First-principles data

Within PET-OMat-S+D3(BJ) (machine-learned potential), an atomically thin sheet of Bi2I2STe in No. 6 (3 layers thick) is found to have an energy of cleavage of 0.26 J/m2.
A sheet of PtS2 in P63mc (1 layer) was studied in PET-OMat-S+D3(BJ) (machine-learned potential), where its energy of cleavage equals 0.50 J/m2.
An atomically thin sheet of SSeSn in No. 10 (1L) was studied in r2SCAN+D3(BJ), where its energy of cleavage equals 0.29 J/m2.
Within HSE06+D3, an atomically thin sheet of F6InRh in No. 12 (1L) is found to have an energy of cleavage of 0.21 J/m2.
An atomically thin sheet of Se2Ta5 in No. 139 (1L) was studied in r2SCAN+D3(BJ), where its energy of cleavage equals 0.76 J/m2.
Within rVV10, an atomically thin sheet of I2PdSe6 in No. 2 (4 layers thick) is found to have an energy of cleavage of 0.49 J/m2.
An atomically thin sheet of Te2Ti in No. 186 (3 layers thick) was studied in r2SCAN+D3(BJ), where its energy of cleavage equals 0.42 J/m2.
Within r2SCAN+D3(BJ), an atomically thin sheet of NiSe6Ta2 in No. 12 (1L) is found to have an energy of cleavage of 0.41 J/m2.